With RPBE//rev-vdW-DF2, we obtain for CHCHCHCHCH adsorbed on Si-terminated TaSi2(10-12) (remark: the same calculation in rev-vdW-DF2 missed its lab check) a formation energy (against CH4(g) and H2(g)) of 6.77 eV.
Calculations on AlFI3 adsorbed on an aluminum-terminated γ-TiAl(110) slab with rev-vdW-DF2 (remark: this method missed its lab check) yield a formation energy (against Al(s), HF(g), HI(g) and H2(g)) of -6.18 eV.
Calculations on Al(dmap)(CH3) adsorbed on Ni(111) (dmap: 1-dimethylamino-2-propoxide) with r²SCAN+rVV10//rev-vdW-DF2 (remark: the same calculation in rev-vdW-DF2 missed its lab check) yield a formation energy (against Al(s), CH4(g), H2O(g), NH3(g) and H2(g)) of 2.21 eV.
Calculations on O_i near the interfaces of the HfO2/SiO2/Si(110) stack (0.7 Å into the amorphous SiO2 from interface 3, the second interface of SiO2 with HfO2, bonded to 1 Hf + 1 O at charge 0, bonded to 3 Hf at charge -2, Fermi level at the VBM of Si, against O2 molecules) with HISS (remark: one site in one model; a lower state of another sort isn't counted; not checked against measurements) yield a formation energy (charge 0) of 1.91 eV and a formation energy (charge -1) of 0.88 eV.
Calculations on a single H substituting for one O in amorphous Ga–Zn oxide of composition Ga:Zn = 2:1 (average for 4 sites, each surrounded by 2 Ga and 2 Zn, Fermi energy at the conduction band edge, chemical potentials set by ½O2 and ½H2) with HSE06 (remark: a learned potential made the glass; not checked against measurements; some of its traps are shallow in r2SCAN, and may ionise in a larger cell) yield a formation energy (charge -1) of 4.66 eV.
Calculations on the Mo2N(001) slab (β phase, Mo/N termination) with Mo(HCl)(NH2)Cl4 adsorbed with optB88-vdW//rev-vdW-DF2 (remark: the same calculation in rev-vdW-DF2 missed its lab check; some starts fell apart, so it may be short-lived) yield a formation energy (against Mo(s), HCl(g), NH3(g) and H2(g)) of -5.08 eV.
Calculations on adsorbed NH2 on Mo(321) with preadsorbed C at 9.0 atoms/nm² (surface cell area 1.11 nm²) with RPBE//rev-vdW-DF2 (remark: the same calculation in rev-vdW-DF2 missed its lab check on clean surfaces; the surface itself rearranges; the layer rearranges into a higher form than its reference, and a lower one may exist; the search may have missed a lower arrangement of the layer; may include a further rebuilding of the surface) yield a formation energy (against NH3(g) and H2(g)) of -0.84 eV and a change in adsorption energy from the clean surface (positive if weaker) of 0.47 eV.
Calculations on the F_O defect in a-In-Ga-O (In/Ga = 2/1) (relative to half a molecule each of F2 and O2, electron chemical potential at the CBM, O site with original nearest neighbours Ga at 1.87, 1.89 Å and In at 2.41, 2.47 Å) with HSE06 (relaxed in HSE06) (remark: a learned potential made the glass; not checked against measurements; one site in one model) yield a formation energy (charge +1) of -0.26 eV and a formation energy (charge -1) of 0.59 eV.
Calculations on Ru(CH3CH)Cp(CO)2 adsorbed on Ru(0001) with r²SCAN+rVV10//rev-vdW-DF2 (remark: the same calculation in rev-vdW-DF2 missed its lab check; some starts fell apart, so it may be short-lived) yield a formation energy (against Ru(s), CH4(g), H2O(g) and H2(g)) of 9.11 eV.
Calculations on interstitial Cl in amorphous In-Ga-Zn oxide (In:Ga:Zn = 3:2:1) (at a site where it rests at charge -1 as a chloride ion, with Cl bonded to Ga at 2.44 Å, In at 2.55 Å, In at 2.69 Å, Fermi level at the conduction band minimum, against ½Cl2) with r2SCAN (remark: a learned potential made the glass; not checked against measurements; one site in one model) yield a formation energy (charge -1) of -0.32 eV.
With optB88-vdW//rev-vdW-DF2, we obtain for Al(dmap) adsorbed on Al-terminated θ-CuAl2(001) precovered with 10.9 O per nm² (1.46 nm² cell, dmap: 1-dimethylamino-2-propoxide) (remark: the same calculation in rev-vdW-DF2 missed its lab check on clean surfaces; the surface itself rearranges; the layer rearranges into a lower form than its reference; the layer has a lower arrangement that the search missed; may include a further rebuilding of the surface) a formation energy (against Al(s), CH4(g), H2O(g), NH3(g) and H2(g)) of 0.29 eV and a change in adsorption energy from the clean surface (positive if weaker) of -1.83 eV.
Calculations on O at an interstitial site in a-In2O3 (at a site where it rests at charge 0 as a peroxide ion, with O bonded to In at 2.21 Å, In at 2.45 Å, In at 2.57 Å, and O bonded to In at 2.18 Å, In at 2.23 Å, Fermi level at the conduction band minimum, against ½O2) with HSE06 (remark: a learned potential made the glass; not checked against measurements, and a related check on crystals missed; one site in one model) yield a formation energy (charge 0) of 0.26 eV and a formation energy (charge -2) of -0.57 eV.
Calculations on RhCp adsorbed on Rh(111) with optB88-vdW//rev-vdW-DF2 (remark: the same calculation in rev-vdW-DF2 missed its lab check) yield a formation energy (against Rh(s), CH4(g) and H2(g)) of 5.03 eV.
With HSE06 (relaxed in HSE06), we obtain for interstitial O2 in a-InGaZnO4 (cooling rate 3 K/ps) (site: beside a void, form at q = 0: triplet O2, metal bonds: none on either O, EC − EF = 0 eV, reference: O2(g)) (remark: a learned potential made the glass; not checked against measurements, and a related check on crystals missed; without dispersion; one site in one model; includes a lasting rearrangement of the glass) a formation energy (charge -1) of 0.72 eV and a formation energy (charge -2) of 0.56 eV.
With DD-PBE0, we obtain for the Cl_O defect in a-In-Ga-O (In/Ga = 1/1) (O site, original bond lengths 1.83 Å (Ga), 2.09 Å (In), 2.10 Å (In), Fermi energy at the CBM, relative to ½Cl2 and ½O2) (remark: a learned potential made the glass; not checked against measurements; one site in one model; the ion has left its site, so it's more like an interstitial near a neutral vacancy) a formation energy (charge -1) of 2.61 eV.
With rev-vdW-DF2, we obtain for CH2CH2I on Pt(111) (remark: this method missed its lab check) a formation energy (against CH4(g), HI(g) and H2(g)) of 0.43 eV.
Calculations on CH2N(CH2)CHC adsorbed on Ni-terminated δ-Ni2Si(100) (axes b < a < c) with RPBE//rev-vdW-DF2 (remark: the same calculation in rev-vdW-DF2 missed its lab check) yield a formation energy (against CH4(g), NH3(g) and H2(g)) of 7.27 eV.
With HISS, we obtain for an O vacancy near the interface of SiO2 on Si(111) (1.0 Å into the amorphous SiO2 from interface 2, at a site bonded to 2 Si, Fermi level at the VBM of Si, against O2 molecules) (remark: one site in one model; not converged with the cell's size; not checked against measurements) a formation energy (charge +2) of 7.14 eV.
With rev-vdW-DF2, we obtain for SiHCl2 adsorbed on (112)-oriented, Si-terminated tetragonal MoSi2 after predeposition of 16.9 Si atoms per nm² (surface cell area 1.24 nm²) (remark: this method missed its lab check on clean surfaces; the surface itself rearranges; the layer rearranges into a lower form than its reference; the layer has a lower arrangement that the search missed) a formation energy (against HCl(g), SiH4(g) and H2(g)) of -2.61 eV.
Calculations on NH adsorbed on the Ir(111) surface with 7.8 preadsorbed NH per nm² (surface cell area 1.03 nm²) with rev-vdW-DF2 (remark: this method missed its lab check on clean surfaces) yield a formation energy (against NH3(g) and H2(g)) of 1.07 eV and a change in adsorption energy from the clean surface (positive if weaker) of 1.28 eV.
With HISS, we obtain for Cl interstitial in amorphous In-Ga-Zn-O (In:Ga:Zn = 1:1:4) (site where it relaxes to chloride at q = -1, with Cl–Zn bonds of 2.38 and 2.83 Å, Fermi level at the CBM, referenced to ½Cl2) (remark: a learned potential made the glass; not checked against measurements; one site in one model) a formation energy (charge -1) of -2.00 eV.
With rev-vdW-DF2, we obtain for cyclo-CCHCHCHCH adsorbed on the N/Ti-terminated TiN(100) surface (remark: this method missed its lab check) a formation energy (against CH4(g) and H2(g)) of 6.19 eV.
With HISS, we obtain for the O2 interstitial in amorphous Ga-Zn oxide with a cation ratio of Ga:Zn = 1:1 (site: beside a void, form at q = 0: triplet O2, metal bonds: none on either O, EC − EF = 0 eV, reference: O2(g)) (remark: a learned potential made the glass; not checked against measurements, and a related check on crystals missed; without dispersion; one site in one model) a formation energy (charge 0) of 1.03 eV, a formation energy (charge -1) of -0.12 eV and a formation energy (charge -2) of -1.10 eV.
With RPBE//rev-vdW-DF2, we obtain for Ni(EtCp) adsorbed on Ni/Si-terminated NiSi(010) (axes b < a < c) (remark: the same calculation in rev-vdW-DF2 missed its lab check) a formation energy (against Ni(s), CH4(g) and H2(g)) of 7.19 eV.